First-principles data

| formula | case | functional | remark | TS energy relative to separated reactants [eV] |
|---|---|---|---|---|
| bare (110) face of tungsten | reaction CoCp2 → C10H9Co* + H* (by C-H scission; CoCp2 = bis(cyclopentadienyl)cobalt), supercell area of 1.13 nm² | RPBE//r2SCAN+rVV10 | r2SCAN+rVV10 missed its lab check on barriers | -1.17 |